{"compound": "anatase TiO2", "space_group": "I41/amd", "system": "N on O's site, net spin 1 μB at charge +4 and 2 μB at charge +3, in a metastable form at charge +4", "method": "DD-r²SCAN", "remark": "it has rearranged away from the named sites; one charge is never the lowest (negative U)", "total mass-weighted distortion ΔQ (+4/+3) [amu^½ Å]": 5.13, "peak atomic displacement for the +4/+3 charge-state pair [Å]": 0.90}
{"compound": "α-quartz SiO2", "space_group": "P3221", "system": "As on Si's site next to S on O's site, charge 0, spin 1/2, about C1 symmetry, nucleus: Si with 4 O at 1.61 to 1.62 Å, 3.96 Å from the atom with the most spin", "method": "hybrid DFT (HSE06)", "spin-up minus spin-down electron count in the atom's Voronoi cell [electrons]": 0.003, "net s-electron spin within the atom's projector augmented-wave sphere [electrons]": 0.001, "net p-electron spin within the atom's projector augmented-wave sphere [electrons]": 0.002}
{"compound": "Al1 Ti1", "space_group": "P4/mmm", "system": "L1_0, shear on (111) along [1-10] with the remaining stress components relaxed to zero", "method": "DFT (r2SCAN)", "remark": "run without spin, though a magnetic state lies lower at the highest stress", "Cauchy shear stress at 21% shear strain [GPa]": 8.32, "Cauchy shear stress at 22.8% shear strain [GPa]": 8.22, "Cauchy shear stress at 24.5% shear strain [GPa]": 7.70}
{"compound": "alpha-Al2O3", "space_group": "R-3c", "system": "Hf on Al's site next to interstitial O, charge +2, spin 1/2, about C1 symmetry, nucleus: O with 3 Al at 1.86 to 2.01 Å and 1 Hf at 1.99 Å, 2.37 Å from the atom with the most spin", "method": "r²SCAN on HSE06 geometries", "remark": "in a test radical the isotropic part was over 25% off the all-electron value", "¹⁷O isotropic hyperfine coupling constant [MHz]": -4.41, "¹⁷O anisotropic HFCC A_aniso (A∥ = A_iso + 2A_aniso) [MHz]": -6.01}
{"compound": "SiH(NMe2)3 adsorbed on fluorinated rutile SnO2(110), with 4.7 terminal F and 4.7 bridging F per nm²", "system": "molecular adsorbate, areal density 0.78 nm⁻²", "method": "r²SCAN+rVV10", "remark": "the gap nearly closes, so it's sensitive to the cell and method; at best metastable, as a reacted form is lower in r2SCAN+rVV10", "smallest interatomic distance between non-bonded adsorbate H and surface F atoms [Å]": 2.15, "largest Δr(Si–N) upon adsorption [Å]": 0.059, "largest Δr(Si–H) upon adsorption [Å]": -0.022, "largest Δr(C–N) upon adsorption [Å]": 0.011}
{"compound": "zinc-blende GaP", "system": "pair made of the P vacancy and a substitutional N impurity at the P site, charge +3, atom: Ga with 1 N at 1.95 Å and 2 P at 2.34 Å, 2.0 Å from the defect", "method": "HSE06 ΔSCF on r²SCAN geometries", "remark": "such values missed their lab check, which had only other elements; one k-point can split like atoms by about 0.3 eV", "change in gallium 2p binding energy from its perfect-crystal value [eV]": 1.78}
{"compound": "O vacancy with added H and F near the interface of Si4O5N2 on Si(001)", "system": "distance from interface 1 into the amorphous Si₄O₅N₂: 0.3 Å", "method": "HISS", "remark": "one site in one model; its depth differs with its charge; not checked against measurements", "Eb (>0 bound, free-atom H and F reference), q = 0 conserved [eV]": 7.99, "binding energy (positive if bound) relative to a free H atom and a free F atom (Fermi level at the VBM of Si) [eV]": 7.99, "binding energy (positive if bound) relative to a free H atom and a free F atom (Fermi level at mid-gap of Si) [eV]": 7.99, "binding energy (positive if bound) relative to a free H atom and a free F atom (Fermi level at the CBM of Si) [eV]": 7.99}
{"compound": "bare Cu(100)", "system": "Si atom (in SiH2; bonded to 2 H, and to 4 Cu of the surface) of reacted SiH2I2 (split into SiH2 (on Cu) and 2 × I (on Cu)), coverage 0.99 per nm²", "method": "r²SCAN ΔSCF on r²SCAN+rVV10 geometries", "remark": "its lab check passed, but had no case like this; other products may be lower", "Si 2p3/2 core-level binding energy relative to EF (calibrated against one experimental peak) [eV]": 99.04}